tantalum oxyphosphate [Pna21] by DFT (r2SCAN) → magnetization M 0.00 Bohr magnetons per atom
CuRuO2 [R-3m] by DFT (r2SCAN) → v_F (rms) 3.24 10⁵ m/s, intermediate plasma frequency ω_p normalized to the smallest ω_p 3.4
K2Au3Tl [Pmma] by a sum over the Fermi surface (r2SCAN on LDA's structure, without spin-orbit coupling) → (ρλ)_max (worst axis) 97.2 10⁻¹⁶ Ω m², net transport spin polarization along the majority-spin direction 0.0 %
Nb2PtSe6 [C2/m] by r2SCAN+D4 → formation energy per atom -0.82 eV atom⁻¹
Ca2AlNbO6 [R-3] by hybrid DFT (HSE06) → calculated minimum direct band gap 5.16 eV
Li2CdGeTe4 [I-4] by hybrid DFT (HSE06) → calculated band gap 1.76 eV
Bi2ScO4Br [P4/mmm] by DFT (r2SCAN) → formation energy per atom -2.07 eV atom⁻¹
TaV2Os [F-43m] by isotropic Eliashberg theory in PBEsol → superconducting T_c within the isotropic approximation to Eliashberg theory 0.0 K